crystal  symmetry  case  functional  remark  result
Zr2S3  C2/m  -  SevenNet-l3i5 (machine-learned potential)  -  volume per atom 20.6 Å^3/atom
Zr3Ti3Ge2Si  P31m  neutral Ge vacancy, 27-atom cell  HSE06  -  DOS near E$_F$ (about ±0.4 eV) 0.454 states/eV per atom
zinc-blende SiGe  -  Cu$_\text{Si}$ center, on 1 of 27 sublattice sites  AM05  doubtful: it includes the strain energy of another functional's geometry  substitutional energy 1.68 eV
CaMnOS  Cmc21  neutral S vacancy, 32-atom cell  r²SCAN  not the ground state  total magnetization of the cell 40 μ_B; maximum local spin moment 4.108 μ_B
Pd2Au3Sn2  C2/m  (110) surface, 9.8 Å film  r²SCAN  -  E$_{surf}$ 0.75 J/m^2
RhAs (rhodium monoarsenide)  -  film, in (100) orientation,, roughly 11 Å in thickness, outermost As sites occupied by Sb  SOGGA  -  workfunction 4.47 eV
AcFBrI  R3m  2D sheet, 3 layers thick  r2SCAN+D3(BJ)  -  effective mass of electrons 0.57 m0
NiCuAl$_3$  R3m  -  PBEsol  -  ΔE$_f$ -0.23 eV per atom